Simulation summary

When a short-circuited TaN(111)/Hf0.5Zr0.5O2(001)/TaN(111) capacitor with a polar Pca2_1 film and Ta-terminated electrodes (ordered-alloy film of 8 cation layers, rocksalt TaN strained to the film lattice, monodomain with sharp interfaces, P relative to cubic fluorite, 1/2 O added per outermost cation at the top interface, P directed away from the top electrode) is calculated with r2SCAN+rVV10 (remark: not checked against measurements; an electrode reconstructed; an electrode reconstructed in the reference capacitor; includes any change in the interface's reconstruction), the energy change from the stoichiometric interface (relative to O2 at 0 K, uncorrected) is -5.47 eV per O added.
We ran PBEsol with a finer k-mesh on r2SCAN+rVV10 geometries on a shorted capacitor of polar (Pca21) HfO2 (001) between Ti-ended TiN(111) electrodes (8 cation planes thick, rock-salt TiN strained to fit the film, abrupt single-domain model, polarization counted from cubic fluorite, with 1/2 O added for each outermost cation at its top interface, polarized toward the top interface) (remark: not checked against measurements; includes any change in the interface's reconstruction) and found that its energy change from the stoichiometric interface (relative to O2 at 0 K, uncorrected) is -5.41 eV per O added.